[TASK on r2SCAN geometries] cubic SiC (3C, F-43m) with 3.12% of the carbon atoms replaced by tellurium (1.5×10²¹ cm⁻³), periodically doped with neutral impurities, r2SCAN cell parameters from before doping, excluding SOC (remark: not checked against measurements): dopant-induced shift of the lowest CBM sublevel = -0.918 eV, fraction of conduction-band-edge spectral weight in the lowest of the split levels = 31 %, ΔE of the second-lowest split CBM level (doped minus undoped) = 0.031 eV, spectral weight of the second-lowest sublevel of the split CBM = 66 %
[TASK on r2SCAN geometries] 4H-SiC (P63mc) with N on 1.56% of the C sites (7.6×10²⁰ cm⁻³), periodic array of neutral dopants, site beside 4 Si (quasi-cubic), at the undoped r2SCAN lattice, site symmetry 3m, no spin-orbit coupling (remark: not checked against measurements; another form is close in energy, and other methods may prefer it): dopant-induced shift of the lowest CBM sublevel = -0.262 eV, fraction of conduction-band-edge spectral weight in the lowest of the split levels = 29 %, ΔE of the second-lowest split CBM level (doped minus undoped) = -0.017 eV, spectral weight of the second-lowest sublevel of the split CBM = 66 %
[r²SCAN] SnO2 (P42/mnm) with As on 4.17% of the Sn sites (1.1×10²¹ cm⁻³), periodic array of neutral dopants, at the undoped r2SCAN lattice, no spin-orbit coupling (remark: not checked against measurements): dopant-induced shift of the lowest CBM sublevel = -0.329 eV, fraction of conduction-band-edge spectral weight in the lowest of the split levels = 90 %, ΔE of the second-lowest split CBM level (doped minus undoped) = 2.017 eV, spectral weight of the second-lowest sublevel of the split CBM = 8 %
[LAK on r2SCAN geometries] germanium-doped 4H-SiC (P6_3mc) containing 3.0×10²¹ cm⁻³ of substitutional Ge_Si (6.25% of that sublattice), r2SCAN cell dimensions of the dopant-free crystal, periodic neutral dopants, h site 4-fold coordinated by C, local point group 3m, spin-orbit effects excluded (remark: not checked against measurements; another form is close in energy, and other methods may prefer it): dopant-induced shift of the lowest CBM sublevel = -0.006 eV, fraction of conduction-band-edge spectral weight in the lowest of the split levels = 27 %, ΔE of the second-lowest split CBM level (doped minus undoped) = 0.060 eV, spectral weight of the second-lowest sublevel of the split CBM = 58 %, ΔE on doping (3rd-lowest sublevel of the split CB edge) = 0.234 eV, spectral weight of the third-lowest level into which the conduction band edge splits = 13 %